DFT results

Crystal & Symmetry & Method & Remark & Magnetic moment [μB/atom] \\
\hline
Cl$_{2}$CoO$_{8}$ & R-3, no. 148 & r2SCAN+rVV10 & the magnetic order is undecided & 0.27 \\